We ran PBEsol on rescaled r2SCAN geometries on an unsupported 0.85-nm-thick nanosheet with (011̄2) faces, made of trigonal Pt₂Al₃ [P3̄m1] (12-atomic-layer-thick film) and found that its density of states at the Fermi level is 0.368 states/(eV atom).
When an unsupported 1.84-nm-thick nanosheet with (112̄0) faces, made of hexagonal Co [P6₃/mmc] (15-atomic-layer-thick film) is calculated with RPBE on rescaled PBEsol geometries (remark: a lower magnetic state may have been missed), the density of states at the Fermi level is 0.866 states/(eV atom).
When randomly placed Ar atoms on Mo sites in Mo [Im-3m] (3.0 per 100 lattice sites) is calculated with LDA on PBEsol geometries, the density of states at the Fermi level is 0.60 states/(eV atom).
When an unsupported nanowire of diameter 0.64 nm with its axis along [110], made of cubic Mo₃Al [Pm3̄n] (wire stoichiometry Al₄Mo₁₁, 15 atoms in the 1D unit cell) is calculated with PBEsol + non-self-consistent spin-orbit coupling on rescaled r2SCAN geometries, the density of states at the Fermi level is 0.718 states/(eV atom).